First-principles data

formula, space group, case, method, remark, result
RbKNa2S2, P4mm, -, vdW-DF, -, volume per atom 28.6 Å^3/atom
rhombohedral CaMgS2, R-3m, -, HSE06, -, calculated band gap 3.82 eV
monoclinic silicon ditelluride, P21/c, -, HSEsol+SOC, -, calculated band gap 1.12 eV
ScAgO2, P63/mmc, at 4 GPa, evGW0@r2SCAN, -, "calculated direct gap E_g,dir 4.370 eV"
rhombohedral Bi3AsSe6, R3m, -, r2SCAN+D3(BJ), -, D_calc 7.133 g cm⁻³; average nearest-neighbor distance 2.831 angstrom; unit-cell parameter a 4.048 angstrom; lattice parameter c 57.87 angstrom; average distance from the Se site to the atoms in its nearest-neighbour shell 2.903 angstrom
rhombohedral C5P4, R3c, at 1.5 gigapascals, rVV10, without LO-TO splitting, maximum zone-center phonon frequency (no LO-TO splitting) 1495 1/cm
orthorhombic K3AuO2, Ibam, -, optB88-vdW, doubtful, direction-averaged hole mass m_h (harmonic mean) 6.996 m_e
tetragonal HfZr4Ag, P4/mmm, -, PET-MAD-S 1.6 (machine-learned potential), -, "C44 58.31 GPa; polycrystalline Poisson's ratio ν (Hill average) 0.328; speed of sound (longitudinal, polycrystalline) 3.927 km/s; transverse acoustic velocity v_T in polycrystalline form 1.988 km/s; elastic Debye temperature θ_D 236.1 K"
trigonal CoPdNi4, P3m1, under uniaxial strain of -1.2% in the [11-20] direction, r2SCAN+rVV10, -, calculated band gap 0.00 eV
trigonal RbHgScF6, P312, under uniaxial strain of +1.2% in the [11-20] direction, r²SCAN, -, calculated band gap 4.00 eV
rhombohedral Ga7Sb5As2, R3m, at 4 gigapascals, r²SCAN, -, unit-cell parameter a 4.164 angstrom; lattice parameter c 71.29 angstrom; D_calc 5.801 g cm⁻³; average nearest-neighbor distance 2.523 angstrom; shortest As–neighbor distance in the first coordination shell 2.412 angstrom; maximum first-shell As–neighbour separation r_max 2.504 angstrom
GeSi5C2, Amm2, at 3 GPa, HSE06, -, lowest zone-center optical phonon frequency (negative if imaginary) 81.85 1/cm
hexagonal SrMgOTe, P63mc, -, r2SCAN+D3(BJ)-ATM, without LO-TO splitting, maximum zone-center phonon frequency (no LO-TO splitting) 655 1/cm
rhombohedral ordered GaP0.2As0.6Sb0.2, R3m, -, r2SCAN0, -, "calculated direct gap E_g,dir 1.356 eV"
trigonal BaZrSb2O8, P-3m1, -, LDA, without LO-TO splitting, maximum zone-center phonon frequency (no LO-TO splitting) 932 1/cm
MgTe, F-43m, +4.5% shear strain between [001] and [110], PBEsol, -, total energy per atom referenced to zero strain 3.465 meV atom⁻¹; shear stress σ_s 0.740 GPa
tetragonal Ag2ZnSiTe4, I-42m, -, r2SCAN+D3(BJ), doubtful: it includes the strain energy of another functional's geometry, ΔH_f -0.17 eV atom⁻¹
yavapaiite-type BaGeP2O8, C2/m, -, HSE06, -, "calculated direct gap E_g,dir 6.712 eV"
Re4S3Se5, P3m1, on the lattice of W4S3Se5, r2SCAN+D3(BJ), -, calculated band gap 0.00 eV
orthorhombic Ca6HfSe5S3, Fmm2, -, optB88-vdW, -, enthalpy of mixing ΔH_mix from the Fm-3m end members Ca6HfS8 and Ca6HfSe8 10.55 meV atom⁻¹
monoclinic La2LuY3Bi6, C2/m, -, MACE-MPA-0 (machine-learned potential), -, bulk modulus B_0 50 GPa
cubic Cr2MoFe, Fm-3m, fixed V2MoFe cell, MACE-MPA-0 (machine-learned potential), -, lowest zone-center optical phonon frequency (negative if imaginary) 167.1 1/cm
trigonal GeSb4Se7, P-3m1, under +4.5% shear between [1-100] and [0001], HSE06, -, "calculated direct gap E_g,dir 0.356 eV"
tetragonal TlNaS, P4/nmm, -, r²SCAN, doubtful, direction-averaged hole mass m_h (harmonic mean) 1.533 m_e